First-principles data

CaRh<sub>3</sub>Sn<sub>2</sub> (No. 183) | GGA-PBEsol | Hill shear modulus: 63.41 GPa | Young's modulus (Voigt–Reuss–Hill average): 161.8 GPa | elastic modulus C<sub>11</sub>: 182.5 GPa | elastic modulus C<sub>12</sub>: 63.77 GPa | elastic modulus C<sub>13</sub>: 91.38 GPa | elastic modulus C<sub>33</sub>: 246.6 GPa
NaRhSe<sub>2</sub> (No. 164) | MS2 | directionally averaged hole effective mass (harmonic mean): 1.710 mₑ
Ga<sub>4</sub>AlBN<sub>6</sub> (No. 146), -2% uniaxial strain along [0001] | MACE-MPA-0 (machine-learned potential) | ΔE vs. the undeformed cell: 3.691 meV per atom | uniaxial tensile stress (negative in compression): -5.729 GPa
VTiTaO<sub>6</sub> (No. 102) | HSE | maximum site-projected spin moment: 1.638 μ_B
ordered Ge<sub>0.25</sub>Si<sub>0.75</sub> (No. 59) | PET-OMAD-S (machine-learned potential) | lowest optical phonon frequency at Γ (imaginary shown as negative): 90.05 1/cm
CsRbK2I4 (P2/m), at 2 GPa | GGA-PBEsol | cell volume per atom: 41.7 Å³/atom
K<sub>2</sub>PdPt<sub>2</sub>Te<sub>4</sub> (No. 69) | r²SCAN | directionally averaged hole effective mass (harmonic mean): 0.534 mₑ
Ba2SSe (R-3m) | PET-OMAD-S (machine-learned potential) | cell volume per atom: 33.6 Å³/atom
Mg<sub>3</sub>TeS<sub>2</sub> (No. 36) | r²SCAN | lattice thermal conductivity at 300 K, averaged over x, y and z: 8.789 W m-1 K-1 | orientation-averaged phonon thermal conductivity at 300 K for isotopically pure material: 9.113 W m-1 K-1
ordered Sn<sub>0.5</sub>Ge<sub>0.5</sub>O<sub>2</sub> (No. 119) | DD-r²SCANH | calculated band gap: 4.49 eV
Bi4TeSe5 (Cm) | LC-ωPBE | calculated band gap: 4.47 eV
CuNi<sub>2</sub>Al<sub>3</sub> (No. 123) | PET-OMAD-S (machine-learned potential) | elastic modulus C<sub>44</sub>: 103.3 GPa | Poisson's ratio (Voigt–Reuss–Hill average): 0.330